According to r2SCAN, the (100) surface of GaAlF6 (space group Fm-3m) has a surface energy σ of 0.93 J m⁻².
At the r2SCAN level, the (010) Ag2CdS4Si surface (space group Pmn21, No. 31) shows a surface energy σ of 0.22 J m⁻².